First-principles data

AlN(001) (space group Fm-3m, no. 225), 16.2 Å film; GGA-PBEsol; average nearest-neighbor distance 2.016 Å; z_max − z_min of the slab's atomic positions 14.24 Å; shortest interatomic distance 1.996 Å
CoAl(010) (space group C2/m, no. 12), 7.7 Å film; GGA-PBE; average nearest-neighbor distance 2.440 Å; z_max − z_min of the slab's atomic positions 5.990 Å; shortest interatomic distance 2.421 Å